ωB97M-V/SMD//B3LYP-D4 predicts that the third transition state of the Ti-O cleavage reaction in the aqueous etching of TiO2 by HCl (modeled with the Ti(OH)2F-OTi(OH)3 cluster) (3 further explicit waters, etchant at 1 mol/L, its parts already together, a path on which the metal first binds the new group; at this point: Ti-O breaks) has a Wiberg bond index (WBI) for the Ti-O bond to the departing group of 0.03, a q_IAO(central Ti) of 1.35 e and an intrinsic atomic orbital (IAO) charge of the departing oxygen of -0.78 e.
ωB97M-V/SMD//B3LYP-D4 gives the TiF3-OTi(OH)3 cluster model of TiO2 in the second intermediate state of titanium–oxygen bond scission by HF2⁻ in water (3 further explicit waters, etchant at 1 mol/L, a path on which the metal first binds the new group; at this point: with the bond whole and a new group other than water on the metal) a Wiberg bond index (WBI) for the Ti-O bond to the departing group of 0.60, a q_IAO(central Ti) of 1.63 e and an intrinsic atomic orbital (IAO) charge of the departing oxygen of -0.73 e.
ωB97M-V/SMD//B3LYP-D4 gives the third transition state in the aqueous cleavage of the Ti-O bond of Ti(OH)3-OSi(OH)3 (a cluster model of a silicate of Ti) by H3PO4 (3 further explicit waters, etchant at 1 mol/L, a path on which the metal first binds the new group; at this point: Ti-O breaks) a Wiberg bond index (WBI) for the Ti-O bond to the departing group of 0.06, a q_IAO(central Ti) of 1.54 e and an intrinsic atomic orbital (IAO) charge of the departing oxygen of -0.89 e.
ωB97M-V/SMD//B3LYP-D4 gives the first transition state in the aqueous cleavage of the Ti-O bond of Ti(OH)3-OSi(OH)3 (a cluster model of a silicate of Ti) by HCl (3 further explicit waters, etchant at 1 mol/L, its parts already together, a path on which the metal first binds the new group; at this point: Ti-Cl forms) a Wiberg bond index (WBI) for the Ti-O bond to the departing group of 0.79, a q_IAO(central Ti) of 1.47 e, an intrinsic atomic orbital (IAO) charge of the departing oxygen of -0.92 e and a WBI(Ti–Cl, forming) of 0.22.
ωB97M-V/SMD//B3LYP-D4 predicts that the transition state in the aqueous cleavage of the Ti-O bond of Ti(OH)3-OTi(OH)3 (a cluster model of TiO2) by water (3 further explicit waters, in pure water, hydrolysis; at this point: Ti-O breaks) has a Wiberg bond index (WBI) for the Ti-O bond to the departing group of 0.06, a q_IAO(central Ti) of 1.50 e and an intrinsic atomic orbital (IAO) charge of the departing oxygen of -0.76 e.
ωB97M-V/SMD//B3LYP-D4 gives the first transition state of Ti-O bond breaking in the aqueous etching of TiO2 by HF (modeled with the Ti(OH)2F-OTi(OH)3 cluster) (3 further explicit waters, etchant at 1 mol/L, a path on which the metal first binds the new group; at this point: Ti-F forms and H transfer) a Wiberg bond index (WBI) for the Ti-O bond to the departing group of 0.96, a q_IAO(central Ti) of 1.55 e, an intrinsic atomic orbital (IAO) charge of the departing oxygen of -0.74 e and a WBI(Ti–F, forming) of 0.06.
ωB97M-V/SMD//B3LYP-D4 predicts that the fifth transition state in the aqueous cleavage of the Ti-O bond of Ti(OH)3-OTi(OH)3 (a cluster model of TiO2) by H2PO4⁻ (3 further explicit waters, etchant at 1 mol/L, a path on which the metal first binds the new group; at this point: Ti-O breaks) has a Wiberg bond index (WBI) for the Ti-O bond to the departing group of 0.05, a q_IAO(central Ti) of 1.50 e and an intrinsic atomic orbital (IAO) charge of the departing oxygen of -0.78 e.
ωB97M-V/SMD//B3LYP-D4 gives the first transition state in the aqueous cleavage of the Ti-O bond of Ti(OH)3-OTi(OH)3 (a cluster model of TiO2) by F⁻ (3 further explicit waters, etchant at 1 mol/L, a path on which the metal first binds the new group; at this point: Ti-F forms) a Wiberg bond index (WBI) for the Ti-O bond to the departing group of 0.87, a q_IAO(central Ti) of 1.49 e, an intrinsic atomic orbital (IAO) charge of the departing oxygen of -0.78 e and a WBI(Ti–F, forming) of 0.09.
ωB97M-V/SMD//B3LYP-D4 predicts that the aqueous species Ti(OH)2F–OTi(OH)3 (before any attack on the bond shown by the dash) has a Wiberg bond index (WBI) for the Ti-O bond to the departing group of 1.05, a q_IAO(central Ti) of 1.58 e, an intrinsic atomic orbital (IAO) charge of the departing oxygen of -0.74 e, a HOMO level of -11.323 eV and a LUMO energy level (E_LUMO, potentially a diffuse state) of 0.378 eV.
ωB97M-V/SMD//B3LYP-D4 predicts that the fourth transition state in the aqueous cleavage of the Ti-O bond of Ti(OH)3-OTi(OH)3 (a cluster model of TiO2) by HF2⁻ (3 further explicit waters, etchant at 1 mol/L, a path on which the metal first binds the new group; at this point: Ti-O breaks) has a Wiberg bond index (WBI) for the Ti-O bond to the departing group of 0.04, a q_IAO(central Ti) of 1.56 e and an intrinsic atomic orbital (IAO) charge of the departing oxygen of -0.84 e.